First-principles data

compound & space group & system & functional & mass that the first step gives off as S [%] \\
\hline
PdHf2S6 & P-3m1 & species: S, start: crystal & r2SCAN+rVV10 & 4.9 \\